DFT results

Q: What does r²SCAN+rVV10 give for the (100) surface of Y2Zn2Al in P4/mbm (13.8 Å film)?
A: The density of states within about 0.2 eV of the Fermi level is 0.850 states/eV per atom.

Q: What does DFT-PBEsol give for a (110) slab of Hf4 Mg1 N5 in I4/m (10.0 Å thick film)?
A: The density of states within about 0.2 eV of the Fermi level is 0.338 states/eV per atom.

Task: estimate the DFT-HSE06 result for a (110) slab of Ta2 V1 W3 in P4/mmm (6.7 Å thick film).
Answer: density of states within about 0.2 eV of the Fermi level 0.800 states/eV per atom

Q: What does optB88-vdW give for the (001) surface of MnAu2Sn6 in Immm (21.4 Å film)?
A: The density of states within about 0.2 eV of the Fermi level is 0.496 states/eV per atom, the spin polarisation near the Fermi level is -23.23 % and the largest spin moment on one atom is 2.894 μB.

Q: What does DFT-PBEsol give for the (100) surface of NbV6Mo2 in C2/m (9.1 Å film)?
A: The density of states within about 0.2 eV of the Fermi level is 1.187 states/eV per atom.

Task: estimate the MS-PBEl result for BaLaZn2Si2 in P-3m1.
Answer: density of states within about 0.2 eV of the Fermi level 0.532 states/eV per atom

Task: estimate the r²SCAN+rVV10 result for a (101) slab of Nb1 Sn2 in I4/mcm (8.6 Å thick film).
Answer: density of states within about 0.2 eV of the Fermi level 0.516 states/eV per atom

Task: estimate the DFT (LDA) result for an atomically thin sheet of C1 Se2 Ta1 V1 in P3m1 (number of layers: 2).
Answer: density of states within about 0.2 eV of the Fermi level 0.225 states/eV per atom

Task: estimate the DFT-r2SCAN result for a (10-10) slab of Al3 Mg3 Rh1 Si2 in P-62m (11.6 Å thick film).
Answer: density of states within about 0.2 eV of the Fermi level 0.316 states/eV per atom

Task: estimate the DFT-r2SCAN result for a thin film exposing the (110) face of In2 Pd3 Sb1 (~12 Å thick, indexed on the ordered crystal's axes).
Answer: density of states within about 0.2 eV of the Fermi level 0.427 states/eV per atom

Task: estimate the LDA+SOC result for a (111) slab of AuCu3-type UIr3 (4.6 Å thick film).
Answer: density of states within about 0.2 eV of the Fermi level 1.745 states/eV per atom

Q: What does r²SCAN+rVV10 give for a (10-10) slab of Co1 Ge1 Ni1 in P-62m (11.4 Å thick film)?
A: The density of states within about 0.2 eV of the Fermi level is 0.579 states/eV per atom, the spin polarisation near the Fermi level is -39.42 % and the largest spin moment on one atom is 1.697 μB.

Task: estimate the r²SCAN+rVV10 result for the (11-20) surface of TiNb3C2As2 in P3m1 (4.9 Å film).
Answer: density of states within about 0.2 eV of the Fermi level 0.478 states/eV per atom

Task: estimate the DFT (LDA) result for the (311) surface of ScRh3 in Pm-3m (7.0 Å film).
Answer: density of states within about 0.2 eV of the Fermi level 1.193 states/eV per atom

Q: What does DFT-PBEsol give for the (11-20) surface of La2CoCuO6 in R-3 (5.5 Å film)?
A: The density of states within about 0.2 eV of the Fermi level is 0.389 states/eV per atom, the spin polarisation near the Fermi level is -75.14 % and the largest spin moment on one atom is 1.835 μB.

Task: estimate the DFT-PBEsol result for Au2 Ba1 Ga2 in I4/mmm.
Answer: density of states within about 0.2 eV of the Fermi level 0.570 states/eV per atom, shear modulus (Hill average) 19.39 GPa, Young's modulus (Hill average) 53.34 GPa, elastic constant C11 113.6 GPa, elastic constant C12 39.64 GPa and elastic constant C13 61.88 GPa